Computed values

Task: estimate the r2SCAN result for Ag₅Ga₂Zn₅ (C2/m, No. 12).
Answer: main component V_zz of the EFG tensor at Ga 1.17 ×10²¹ V/m², asymmetry parameter η of the Ga EFG tensor 0.89, magnitude of C_Q(Ga) 4.85 MHz and highest NQR transition frequency for Ga 2.73 MHz